Relaxed structures from a DFT study of AlI3 adsorbed on Al-terminated θ-CuAl2(001) precovered with 6.8 I per nm²

They can include metastable forms and reference structures, such as a clean host or a free molecule. Learned potentials proposed many of the starting structures, and made any amorphous part.

A slab (Al65Cu24I13), relaxed in rev-vdW-DF2 with the first 48 atoms held:
102
Lattice="12.0884 0 0 0 12.0884 0 0 0 27.5" pbc="T T F"
Al 3.979 0.957 6
Al 10.023 0.957 6
Al 0.957 2.065 6
Al 7.001 2.065 6
Al 5.088 3.979 6
Al 11.132 3.979 6
Al 2.065 5.088 6
Al 8.11 5.088 6
Al 3.979 7.001 6
Al 10.023 7.001 6
Al 0.957 8.11 6
Al 7.001 8.11 6
Al 5.088 10.023 6
Al 11.132 10.023 6
Al 2.065 11.132 6
Al 8.11 11.132 6
Cu 0 0 7.218
Cu 6.044 0 7.218
Cu 3.022 3.022 7.218
Cu 9.066 3.022 7.218
Cu 0 6.044 7.218
Cu 6.044 6.044 7.218
Cu 3.022 9.066 7.218
Cu 9.066 9.066 7.218
Al 2.065 0.957 8.435
Al 8.11 0.957 8.435
Al 5.088 2.065 8.435
Al 11.132 2.065 8.435
Al 0.957 3.979 8.435
Al 7.001 3.979 8.435
Al 3.979 5.088 8.435
Al 10.023 5.088 8.435
Al 2.065 7.001 8.435
Al 8.11 7.001 8.435
Al 5.088 8.11 8.435
Al 11.132 8.11 8.435
Al 0.957 10.023 8.435
Al 7.001 10.023 8.435
Al 3.979 11.132 8.435
Al 10.023 11.132 8.435
Cu 0 0 9.653
Cu 6.044 0 9.653
Cu 3.022 3.022 9.653
Cu 9.066 3.022 9.653
Cu 0 6.044 9.653
Cu 6.044 6.044 9.653
Cu 3.022 9.066 9.653
Cu 9.066 9.066 9.653
Al 8.149 5.132 10.688
Al 0.906 8.152 10.707
Al 8.175 11.217 10.719
Al 3.936 0.953 10.797
Al 0.935 2.079 10.806
Al 5.162 3.918 10.782
Al 3.902 6.942 10.773
Al 2.045 11.126 10.836
Al 10.076 0.972 10.917
Al 11.106 3.988 10.859
Al 2.033 5.082 10.893
Al 10.02 6.996 10.862
Al 6.998 8.136 10.864
Al 11.097 10.01 10.943
Al 5.092 10.069 10.887
Al 7.064 2.067 10.958
Cu 6.003 0.122 12.148
Cu 3.02 3.031 12.115
Cu 6.076 6.079 12.091
Cu 12.049 6.052 12.103
Cu 9.039 9.008 12.126
Cu 2.981 9.068 12.068
Cu 9.145 2.928 12.243
Cu -0.001 12.015 12.189
Al 5.021 8.09 12.983
Al 0.769 3.836 13.07
Al 4.131 4.968 13.125
Al 7.206 10.283 13.112
Al 3.862 11.17 13.139
Al 7.5 4.401 13.195
Al 1.913 1.058 13.331
Al 1.591 7.453 13.258
Al 11.074 8.172 13.325
Al 10.136 5.1 13.408
Al 8.08 7.054 13.429
Al 1.109 10.137 13.432
Al 10 11.079 13.354
Al 8.069 0.887 13.459
Al 4.629 1.75 13.519
Al 11.072 1.839 13.497
I 5.859 3.722 15.153
I 2.919 6.241 15.246
I 5.435 9.704 15.166
I 10.207 9.567 15.629
I 2.857 1.77 15.81
I 11.12 5.234 15.835
I 7.395 0.639 16.019
I 11.097 1.325 16.017
I 7.521 6.901 16.016
I 1.815 10.152 15.958
I 4.574 4.848 18.897
I 1.076 7.29 18.976
Al 2.11 5.048 19.089
I 0.734 3.037 19.447

A slab (Al65Cu24I13), relaxed in rev-vdW-DF2 with the first 48 atoms held:
102
Lattice="12.0884 0 0 0 12.0884 0 0 0 27.5" pbc="T T F"
Al 3.979 0.957 6
Al 10.023 0.957 6
Al 0.957 2.065 6
Al 7.001 2.065 6
Al 5.088 3.979 6
Al 11.132 3.979 6
Al 2.065 5.088 6
Al 8.11 5.088 6
Al 3.979 7.001 6
Al 10.023 7.001 6
Al 0.957 8.11 6
Al 7.001 8.11 6
Al 5.088 10.023 6
Al 11.132 10.023 6
Al 2.065 11.132 6
Al 8.11 11.132 6
Cu 0 0 7.218
Cu 6.044 0 7.218
Cu 3.022 3.022 7.218
Cu 9.066 3.022 7.218
Cu 0 6.044 7.218
Cu 6.044 6.044 7.218
Cu 3.022 9.066 7.218
Cu 9.066 9.066 7.218
Al 2.065 0.957 8.435
Al 8.11 0.957 8.435
Al 5.088 2.065 8.435
Al 11.132 2.065 8.435
Al 0.957 3.979 8.435
Al 7.001 3.979 8.435
Al 3.979 5.088 8.435
Al 10.023 5.088 8.435
Al 2.065 7.001 8.435
Al 8.11 7.001 8.435
Al 5.088 8.11 8.435
Al 11.132 8.11 8.435
Al 0.957 10.023 8.435
Al 7.001 10.023 8.435
Al 3.979 11.132 8.435
Al 10.023 11.132 8.435
Cu 0 0 9.653
Cu 6.044 0 9.653
Cu 3.022 3.022 9.653
Cu 9.066 3.022 9.653
Cu 0 6.044 9.653
Cu 6.044 6.044 9.653
Cu 3.022 9.066 9.653
Cu 9.066 9.066 9.653
Al 8.149 5.132 10.687
Al 0.906 8.151 10.707
Al 8.175 11.216 10.719
Al 3.936 0.953 10.797
Al 0.935 2.079 10.806
Al 5.162 3.918 10.782
Al 3.902 6.942 10.773
Al 2.045 11.126 10.835
Al 10.076 0.971 10.917
Al 11.106 3.988 10.859
Al 2.033 5.082 10.893
Al 10.02 6.996 10.862
Al 6.998 8.136 10.864
Al 11.097 10.009 10.943
Al 5.092 10.069 10.886
Al 7.064 2.067 10.958
Cu 6.002 0.122 12.148
Cu 3.02 3.031 12.115
Cu 6.075 6.079 12.091
Cu 12.049 6.052 12.104
Cu 9.039 9.008 12.126
Cu 2.981 9.068 12.067
Cu 9.145 2.928 12.243
Cu -0.001 12.015 12.188
Al 5.021 8.09 12.983
Al 0.769 3.836 13.07
Al 4.132 4.968 13.125
Al 7.207 10.283 13.113
Al 3.862 11.17 13.139
Al 7.499 4.4 13.194
Al 1.913 1.058 13.331
Al 1.59 7.454 13.258
Al 11.074 8.172 13.325
Al 10.135 5.1 13.408
Al 8.079 7.054 13.429
Al 1.109 10.137 13.432
Al 10.001 11.079 13.354
Al 8.069 0.887 13.46
Al 4.629 1.75 13.52
Al 11.072 1.84 13.496
I 5.86 3.723 15.153
I 2.918 6.24 15.246
I 5.435 9.704 15.166
I 10.206 9.566 15.629
I 2.858 1.767 15.81
I 11.118 5.232 15.834
I 7.395 0.64 16.02
I 11.097 1.323 16.016
I 7.52 6.901 16.016
I 1.815 10.149 15.959
I 4.562 4.844 18.893
I 1.065 7.287 18.974
Al 2.097 5.044 19.085
I 0.722 3.032 19.442

A slab (Al65Cu24I13), relaxed in rev-vdW-DF2 with the first 48 atoms held:
102
Lattice="12.0884 0 0 0 12.0884 0 0 0 27.5" pbc="T T F"
Al 3.979 0.957 6
Al 10.023 0.957 6
Al 0.957 2.065 6
Al 7.001 2.065 6
Al 5.088 3.979 6
Al 11.132 3.979 6
Al 2.065 5.088 6
Al 8.11 5.088 6
Al 3.979 7.001 6
Al 10.023 7.001 6
Al 0.957 8.11 6
Al 7.001 8.11 6
Al 5.088 10.023 6
Al 11.132 10.023 6
Al 2.065 11.132 6
Al 8.11 11.132 6
Cu 0 0 7.218
Cu 6.044 0 7.218
Cu 3.022 3.022 7.218
Cu 9.066 3.022 7.218
Cu 0 6.044 7.218
Cu 6.044 6.044 7.218
Cu 3.022 9.066 7.218
Cu 9.066 9.066 7.218
Al 2.065 0.957 8.435
Al 8.11 0.957 8.435
Al 5.088 2.065 8.435
Al 11.132 2.065 8.435
Al 0.957 3.979 8.435
Al 7.001 3.979 8.435
Al 3.979 5.088 8.435
Al 10.023 5.088 8.435
Al 2.065 7.001 8.435
Al 8.11 7.001 8.435
Al 5.088 8.11 8.435
Al 11.132 8.11 8.435
Al 0.957 10.023 8.435
Al 7.001 10.023 8.435
Al 3.979 11.132 8.435
Al 10.023 11.132 8.435
Cu 0 0 9.653
Cu 6.044 0 9.653
Cu 3.022 3.022 9.653
Cu 9.066 3.022 9.653
Cu 0 6.044 9.653
Cu 6.044 6.044 9.653
Cu 3.022 9.066 9.653
Cu 9.066 9.066 9.653
Al 0.874 2.144 10.675
Al 8.189 5.154 10.7
Al 0.904 8.184 10.715
Al 3.962 0.941 10.787
Al 9.997 0.92 10.811
Al 5.163 3.874 10.793
Al 5.116 10.008 10.815
Al 2.096 11.19 10.804
Al 11.078 3.991 10.874
Al 2.026 5.094 10.908
Al 3.978 7.034 10.892
Al 10.096 6.996 10.888
Al 7.017 8.104 10.874
Al 11.086 10.011 10.864
Al 8.106 11.078 10.927
Al 7.039 1.952 10.959
Cu 6.049 5.987 12.02
Cu 2.982 3.009 12.06
Cu 3.115 9.147 12.141
Cu 12.021 12.044 12.079
Cu 9.095 2.885 12.176
Cu 12.011 5.947 12.24
Cu 9.156 8.902 12.159
Cu 6.005 11.982 12.246
Al 7.136 4.04 13.017
Al 1.856 7.154 13.021
Al 0.959 10.001 12.979
Al 4.014 5.033 13.063
Al 1.587 1.319 13.154
Al 8.146 6.743 13.186
Al 9.919 11.181 13.186
Al 4.719 1.703 13.289
Al 0.912 3.936 13.338
Al 7.153 9.903 13.291
Al 5.301 7.901 13.379
Al 7.987 0.969 13.456
Al 10.982 1.837 13.463
Al 10.03 4.766 13.498
Al 4.539 10.503 13.739
Al 10.703 7.482 13.87
I 5.344 3.692 15.114
I 2.995 0.524 15.193
I 3.354 6.893 15.189
I 8.893 10.047 15.435
I 0.698 9.622 15.495
I 6.99 6.918 15.6
I 1.573 3.909 15.847
I 11.226 0.957 15.909
I 7.459 1.199 16.01
I 9.832 4.413 16.233
I 5.017 10.048 16.337
Al 10.728 6.96 16.556
I 0.777 6.837 18.026
I 9.216 7.947 18.41

A slab (Al65Cu24I13), relaxed in rev-vdW-DF2 with the first 48 atoms held:
102
Lattice="12.0884 0 0 0 12.0884 0 0 0 27.5" pbc="T T F"
Al 3.979 0.957 6
Al 10.023 0.957 6
Al 0.957 2.065 6
Al 7.001 2.065 6
Al 5.088 3.979 6
Al 11.132 3.979 6
Al 2.065 5.088 6
Al 8.11 5.088 6
Al 3.979 7.001 6
Al 10.023 7.001 6
Al 0.957 8.11 6
Al 7.001 8.11 6
Al 5.088 10.023 6
Al 11.132 10.023 6
Al 2.065 11.132 6
Al 8.11 11.132 6
Cu 0 0 7.218
Cu 6.044 0 7.218
Cu 3.022 3.022 7.218
Cu 9.066 3.022 7.218
Cu 0 6.044 7.218
Cu 6.044 6.044 7.218
Cu 3.022 9.066 7.218
Cu 9.066 9.066 7.218
Al 2.065 0.957 8.435
Al 8.11 0.957 8.435
Al 5.088 2.065 8.435
Al 11.132 2.065 8.435
Al 0.957 3.979 8.435
Al 7.001 3.979 8.435
Al 3.979 5.088 8.435
Al 10.023 5.088 8.435
Al 2.065 7.001 8.435
Al 8.11 7.001 8.435
Al 5.088 8.11 8.435
Al 11.132 8.11 8.435
Al 0.957 10.023 8.435
Al 7.001 10.023 8.435
Al 3.979 11.132 8.435
Al 10.023 11.132 8.435
Cu 0 0 9.653
Cu 6.044 0 9.653
Cu 3.022 3.022 9.653
Cu 9.066 3.022 9.653
Cu 0 6.044 9.653
Cu 6.044 6.044 9.653
Cu 3.022 9.066 9.653
Cu 9.066 9.066 9.653
Al 0.907 2.106 10.707
Al 8.177 5.175 10.726
Al 8.15 11.177 10.683
Al 3.906 0.899 10.776
Al 2.043 5.077 10.829
Al 3.931 6.992 10.799
Al 0.933 8.123 10.803
Al 5.165 9.959 10.777
Al 10.021 0.954 10.866
Al 7 2.091 10.859
Al 5.096 4.02 10.88
Al 11.099 3.966 10.941
Al 10.078 7.021 10.919
Al 11.106 10.035 10.854
Al 2.035 11.126 10.891
Al 7.07 8.115 10.961
Cu 6.075 0.039 12.088
Cu 12.051 0.013 12.104
Cu 2.981 3.02 12.068
Cu 9.038 2.97 12.125
Cu 6.005 6.171 12.148
Cu 3.019 9.07 12.115
Cu -0.001 5.971 12.193
Cu 9.153 8.982 12.248
Al 5.027 2.054 12.99
Al 7.191 4.231 13.113
Al 3.875 5.12 13.122
Al 0.765 9.874 13.059
Al 4.134 11.009 13.114
Al 7.517 10.469 13.195
Al 1.579 1.428 13.268
Al 11.068 2.144 13.339
Al 9.99 5.046 13.335
Al 1.929 7.086 13.315
Al 8.065 1.032 13.434
Al 10.143 11.161 13.418
Al 1.139 4.118 13.457
Al 8.07 6.941 13.46
Al 4.66 7.816 13.504
Al 11.069 7.877 13.521
I 5.878 9.781 15.149
I 2.897 0.148 15.231
I 5.405 3.704 15.178
I 10.176 3.575 15.623
I 2.969 7.697 15.796
I 11.09 11.364 15.849
I 7.484 0.902 16.01
I 1.786 4.016 15.999
I 7.446 6.71 16.029
I 11.171 7.429 16.055
I 4.236 1.952 19.002
I 1.792 10.52 18.978
Al 4.023 11.577 19.071
I 6.044 10.16 19.221

A slab (Al65Cu24I13), relaxed in rev-vdW-DF2 with the first 48 atoms held:
102
Lattice="12.0884 0 0 0 12.0884 0 0 0 27.5" pbc="T T F"
Al 3.979 0.957 6
Al 10.023 0.957 6
Al 0.957 2.065 6
Al 7.001 2.065 6
Al 5.088 3.979 6
Al 11.132 3.979 6
Al 2.065 5.088 6
Al 8.11 5.088 6
Al 3.979 7.001 6
Al 10.023 7.001 6
Al 0.957 8.11 6
Al 7.001 8.11 6
Al 5.088 10.023 6
Al 11.132 10.023 6
Al 2.065 11.132 6
Al 8.11 11.132 6
Cu 0 0 7.218
Cu 6.044 0 7.218
Cu 3.022 3.022 7.218
Cu 9.066 3.022 7.218
Cu 0 6.044 7.218
Cu 6.044 6.044 7.218
Cu 3.022 9.066 7.218
Cu 9.066 9.066 7.218
Al 2.065 0.957 8.435
Al 8.11 0.957 8.435
Al 5.088 2.065 8.435
Al 11.132 2.065 8.435
Al 0.957 3.979 8.435
Al 7.001 3.979 8.435
Al 3.979 5.088 8.435
Al 10.023 5.088 8.435
Al 2.065 7.001 8.435
Al 8.11 7.001 8.435
Al 5.088 8.11 8.435
Al 11.132 8.11 8.435
Al 0.957 10.023 8.435
Al 7.001 10.023 8.435
Al 3.979 11.132 8.435
Al 10.023 11.132 8.435
Cu 0 0 9.653
Cu 6.044 0 9.653
Cu 3.022 3.022 9.653
Cu 9.066 3.022 9.653
Cu 0 6.044 9.653
Cu 6.044 6.044 9.653
Cu 3.022 9.066 9.653
Cu 9.066 9.066 9.653
Al 9.985 0.893 10.662
Al 9.98 6.93 10.652
Al 7.005 2.117 10.818
Al 2.071 5.111 10.838
Al 8.083 5.1 10.817
Al 6.992 8.152 10.816
Al 2.09 11.164 10.799
Al 8.097 11.151 10.834
Al 3.983 1.017 10.893
Al 0.977 2.026 10.93
Al 11.148 3.935 10.885
Al 5.091 4.016 10.902
Al 3.985 7.053 10.886
Al 0.965 8.079 10.913
Al 11.125 9.97 10.897
Al 5.094 10.065 10.907
Cu 6.097 0.115 12.102
Cu 9.043 3.149 12.132
Cu 6.099 6.149 12.104
Cu 8.999 9.151 12.13
Cu 2.983 3.153 12.165
Cu 0.043 5.914 12.16
Cu 2.999 9.188 12.155
Cu 0.039 11.945 12.153
Al 10.731 1.725 13.068
Al 10.684 7.727 13.068
Al 5.16 2.18 13.19
Al 5.107 8.169 13.235
Al 7.063 4.125 13.32
Al 4.137 5.191 13.317
Al 6.995 10.12 13.268
Al 4.147 11.237 13.342
Al 2.17 1.136 13.401
Al 8.005 1.16 13.4
Al 10.026 5.081 13.42
Al 2.147 7.208 13.402
Al 7.993 7.152 13.447
Al 9.974 11.134 13.355
Al 1.501 10.547 13.678
Al 1.52 4.582 13.829
I 0.069 8.175 15.109
I 0.106 1.972 15.162
I 3.879 1.88 15.537
I 5.753 4.839 15.579
I 3.842 7.8 15.604
I 5.809 10.873 15.574
I 7.971 1.935 15.885
I 10.031 10.91 15.927
I 7.91 7.779 15.961
I 10.439 4.945 16.175
I 1.885 10.956 16.271
Al 1.113 4.919 16.55
I 1.362 6.889 18.222
I 1.572 3.018 18.258
